First-principles data

When Y$_2$CoP$_3$ [P6/mmm] is calculated with PBE, the formation energy is -0.9 eV/atom. We ran PBE on CuZnSn$_2$O$_6$ [R3] and found that its formation energy is -1.3 eV/atom. When La3MnPbO8 [Cmcm] is calculated with PBE+U, the formation energy is -2.9 eV/atom. We ran PBEsol on Zn$_5$S$_3$Se$_2$ [R3m] and found that its formation energy is -0.8 eV/atom. We ran PBE on LaYCo$_4$P$_4$ [C2/m] and found that its formation energy is -1.0 eV/atom. We ran LDA on LiCaHfNbO$_6$ [F$\bar{4}$3m] and found that its formation energy is -3.2 eV/atom. When hexagonal Ni$_2$In is calculated with LDA (remark: doubtful: it includes the strain energy of another functional's geometry), the formation energy is 0.0 eV/atom. When ZrVC$_2$ [P4/mmm] is calculated with r2SCAN (remark: doubtful: it includes the strain energy of another functional's geometry), the formation energy is -0.6 eV/atom. When GePbCSn [P3m1] is calculated with revPBE (remark: doubtful: it includes the strain energy of another functional's geometry), the formation energy is 0.9 eV/atom. When NiCuAl$_4$ [P4/mmm] is calculated with MACE-MPA-0 (machine-learned potential), the formation energy is -0.2 eV/atom. We ran LDA on Ge$_3$Sn [P$\bar{6}$m2] and found that its formation energy is 0.1 eV/atom. When MnNbI$_6$ [P$\bar{3}$1m] is calculated with MACE-MPA-0 (machine-learned potential) (remark: doubtful: it includes the strain energy of another functional's geometry), the formation energy is -0.6 eV/atom.